DFT results

r²SCAN+rVV10 gives CHKN2 in #19 a splitting of the top two valence bands of 0.00 eV.

r²SCAN+rVV10 gives CuCsO in #63 a shear modulus G of 7.7 GPa, a Young's modulus of elasticity of 21.0 GPa, a Poisson's coefficient ν of 0.35, a density of 4.67 g/cm3, a bulk modulus −V(∂P/∂V) of 21.9 GPa and a universal anisotropy index (5G_V/GR + KV/KR − 6) of 1.8.

r2SCAN gives BaCuIn4 in Cmcm an optical dielectric constant (real part, 633 nm) of -17 and an imaginary dielectric function ε2(633 nm) of 20.

r²SCAN+U predicts that FeF3 in #221 has a main component Vzz of the EFG tensor at Fe of 0.00 ×10²¹ V/m², a main component Vzz of the EFG tensor at F of 12.9 ×10²¹ V/m² and an asymmetry parameter of the electric field gradient at F of 0.00.